Simulation summary

compound & space group & case & method & remark & result \\
\hline
K$_{2}$Li$_{4}$SbAs & No. 25 & - & DFT-r2SCAN & - & formation energy -0.70 eV/atom \\
La$_{3}$RhPt$_{2}$In$_{3}$(10-10) surface & No. 189 & film thickness 19.9 Å & r2SCAN+SOC & - & work function 3.01 eV \\
InGaSb$_{2}$ & No. 160 & neutral antimony-on-gallium antisite defect (SbGa) (site 1 of 2), 32-atom supercell, elemental reference states & DFT (LDA) & doubtful: it includes the strain energy of another functional's geometry & formation energy 1.18 eV \\
PdCuZnAl & P4mm & Ga substituting for Zn, 1 in 8 & r2SCAN+SOC & - & density of states within about 0.4 eV of the Fermi level 0.264 states/eV per atom \\
Zn$_{5}$HgTe$_{6}$ & No. 157 & - & DFT-r2SCAN & - & mean electron effective mass 0.10 m_e \\
TaCl$_{3}$Br & No. 12 & - & RS-DDH & - & calculated band gap 2.86 eV \\
AgBi2F8 & C2/m & (110) surface, 3.5 Å film & DFT (LDA) & - & density of states within about 0.2 eV of the Fermi level 0.420 states/eV per atom \\
ZrPt$_{2}$S$_{6}$ & No. 12 & - & SevenNet-l3i5+D3(BJ) (machine-learned potential) & - & formation energy -0.82 eV/atom \\
Ga$_{8}$TeSe$_{7}$ & No. 1 & phosphorus on the selenium site (PSe) (site 3 of 7), substituted fraction x = 1/14 & DFT (LDA) & doubtful & net spin moment of the cell 0.000 μB; largest spin moment on one atom 0.000 μB \\
La$_{2}$Pd$_{2}$Pb & No. 127 & aluminum on the lead site (AlPb), substituted fraction x = 1/6 & r2SCAN+SOC & - & density of states within about 0.4 eV of the Fermi level 0.565 states/eV per atom \\
Zr$_{2}$MoRh & No. 225 & - & OFR2 & doubtful: it includes the strain energy of another functional's geometry & formation energy -0.43 eV/atom \\
CdZn$_{5}$Se$_{4}$S$_{2}$ & No. 157 & - & Stillinger-Weber (force field) & - & bulk modulus 80 GPa \\